Simulation summary

Task: estimate the MN12-SX result for CaSc₂O₄ (space group Pnma).
Answer: calculated Eg 5.47 eV